Crystal	Symmetry	System	Method	Result
BaSrAg4Ge2Si2	Amm2, #38	-	DFT (LDA)	DOS near E_F (about ±0.4 eV) 0.353 states/eV per atom
Pt2CuAl	P4/mbm	on the lattice of Pt2PdAl	mBEEF	DOS near E_F (about ±0.4 eV) 0.383 states/eV per atom
HfTa4Mo	P-1, #2	-	N12	DOS near E_F (about ±0.4 eV) 1.193 states/eV per atom
HfTiS2Se2	P-3m1	-	optB88-vdW	DOS near E_F (about ±0.4 eV) 0.334 states/eV per atom
In7AsSb6	R3m, #160	-	DFT-PBEsol	DOS near E_F (about ±0.4 eV) 0.072 states/eV per atom; isotropic shear modulus μ (Hill approximation) 20.98 GPa; E_VRH 54.34 GPa; single-crystal elastic constant C11 76.05 GPa; single-crystal elastic constant C12 30.46 GPa; single-crystal elastic constant C13 25.82 GPa
Mo2Ru2CoIrSi6	Fmm2	+3.6% shear strain between [010] and [001]	optB86b-vdW	DOS near E_F (about ±0.4 eV) 0.440 states/eV per atom
Ga4AlBN2As4	Cm, #8	-	r²SCAN+D3(BJ)-ATM	DOS near E_F (about ±0.4 eV) 0.066 states/eV per atom; excess enthalpy over a mechanical mixture of P3m1 Ga2AlNAs2 and P3m1 Ga2BNAs2 20.26 meV atom⁻¹
Ba3Sc2ZrO9	P-3m1, #164	(11-20) biaxial strain, ε = +3%	DFT-HSE06	DOS near E_F (about ±0.4 eV) 0.594 states/eV per atom; ΔE vs. the undeformed cell 18.30 meV atom⁻¹; average in-plane stress (tensile positive) 6.260 GPa
TaNbC	Cm, #8	-	DFT (LDA)	DOS near E_F (about ±0.4 eV) 0.446 states/eV per atom
BaSrRh4Ge2As2	Amm2, #38	-	LDA (VWN)	DOS near E_F (about ±0.4 eV) 0.472 states/eV per atom
BaRh2GeP	Fmm2	-	DFT-HSE06	DOS near E_F (about ±0.4 eV) 0.328 states/eV per atom
GaAl6P3As4	C2/m	-	DFT-r2SCAN	DOS near E_F (about ±0.4 eV) 0.323 states/eV per atom; isotropic shear modulus μ (Hill approximation) 43.22 GPa; E_VRH 112.2 GPa; polycrystalline Poisson's ratio ν (Hill average) 0.298; v_L (polycrystal) 5.941 km/s; aggregate shear-wave velocity V_S 3.189 km/s
LaCo2SbAs	Fmm2, #42	-	DFT-HSE06	DOS near E_F (about ±0.4 eV) 0.323 states/eV per atom; spin polarization ratio near the Fermi energy -0.68 %; maximum spin magnetic moment on a single atom 1.890 μ_B
NbRh2Al3	P4/mmm, #123	-	DFT (LDA)	DOS near E_F (about ±0.4 eV) 0.375 states/eV per atom
NbW2MoSi8	Cmmm, #65	-	DFT (LDA)	DOS near E_F (about ±0.4 eV) 0.213 states/eV per atom
Zr8Fe3Ni	P422, #89	-	HSEsol	DOS near E_F (about ±0.4 eV) 0.631 states/eV per atom
TaAu4	C2/m, #12	-	HISS	DOS near E_F (about ±0.4 eV) 0.450 states/eV per atom
ZrTi2CdIn2	I4/mmm, #139	using the ZrTi2ZnIn2 cell parameters	DFT-r2SCAN	DOS near E_F (about ±0.4 eV) 0.787 states/eV per atom
HfAuZn2	Immm, #71	-	WC	DOS near E_F (about ±0.4 eV) 0.470 states/eV per atom
SnGe7	I-42m	-	DFT-PBEsol	DOS near E_F (about ±0.4 eV) 0.434 states/eV per atom; largest normal-mode wavenumber at the simulation cell's Brillouin-zone center 200.5 cm^-1
Y3Lu5O4	C2, #5	-	HSEsol	DOS near E_F (about ±0.4 eV) 0.394 states/eV per atom
SrPdAu4	Amm2, #38	-	BEEF-vdW	DOS near E_F (about ±0.4 eV) 0.300 states/eV per atom
OBr2	I41/amd, #141	-	rVV10	DOS near E_F (about ±0.4 eV) 0.533 states/eV per atom
RhCu2In	Cmmm, #65	-	DFT (LDA)	DOS near E_F (about ±0.4 eV) 0.294 states/eV per atom